| Compound | Space group | Case | Method | Remark | Surface energy γ [J m-2] |
|---|---|---|---|---|---|
| CsGa3Th3Te3 | P-31m | (0001) surface | r²SCAN+rVV10 | - | 0.30 |
| NiCu3 | Cmmm | (010) surface plane, spin-restricted | RPBE | - | 1.23 |
| Ba2CaB2N4 | R-3m | (01-12) surface plane | r²SCAN+rVV10 | may be polar | 1.17 |
| MgFeRh2 | Fm-3m | (210) surface plane | r2SCAN | - | 2.15 |
| Dy2O2(O2) | C2/m | (001) surface plane | r2SCAN | - | 1.09 |
| HfZr4Ge3 | I4/mcm | (211) surface plane | r2SCAN | - | 1.93 |
| NiAs-type molybdenum mononitride | - | (20-21) surface plane | r2SCAN | - | 2.22 |
| NaMgAl6Te10 | P1 | (01-1) surface plane | r²SCAN+rVV10 | - | 0.32 |
| CsCl-type FeCo | - | (100) surface plane | r2SCAN | - | 2.97 |
| La2NdO4 | P3m1 | (0001) surface plane | r2SCAN | - | 0.12 |
| Mn6Ti8O25 | Pm-3m | (110) surface | r²SCAN+rVV10 | - | 1.29 |
| BiScSiO5 | P21/c | (10-1) surface | r2SCAN | - | 1.00 |